DFT results

wurtzite aluminum nitride, defect pair of a silicon substitutional on aluminum and a nitrogen monovacancy, charge -3, spin 1/2, about Cs symmetry, nucleus: Al with 4 N at 1.81 to 1.93 Å, 3.24 Å from the atom with the most spin, mean of 2 alike
functional: HSE06 hybrid DFT
remark: the isotropic part lacks core polarization
²⁷Al isotropic hyperfine coupling constant: -4.63 MHz
b(²⁷Al) = (A<sub>∥</sub> − A<sub>iso</sub>)/2: 0.24 MHz